Q: What does r2SCAN+rVV10 give for the (11$\bar{2}$0) face of ThSi$_{2}$ (space group P6/mmm, No. 191)?
A: The surface energy is 1.17 J/m2.

Task: estimate the r2SCAN+rVV10 result for the (11$\bar{2}$0) face of ScBa$_{3}$Te$_{2}$S$_{3}$ (space group P6$_{3}$/mcm, No. 193).
Answer: surface energy 0.63 J/m2

Task: estimate the r²SCAN result for the (102) surface of Pd6P (space group I4/mmm).
Answer: surface energy 1.60 J/m2

Task: estimate the r2SCAN+rVV10 result for the (101) face of PdSrSb (space group Pnma, No. 62).
Answer: surface energy 0.73 J/m2